DFT results

DFT (r2SCAN) gives Hf₃Co₈Ga in R3m a shear modulus of 57.0 GPa, a Young's modulus of 154 GPa, a Poisson ratio of 0.36, a density of 11.3 g/cm³, a hydrostatic bulk modulus of 178 GPa and a universal anisotropy index of 0.93.
r2SCAN+rVV10 gives La₂AuGaSe₅ in Cmc2₁ a shear modulus of 20.8 GPa, a Young's modulus of 55.6 GPa, a Poisson ratio of 0.34, a density of 6.90 g/cm³, a hydrostatic bulk modulus of 52.7 GPa and a universal anisotropy index of 1.0.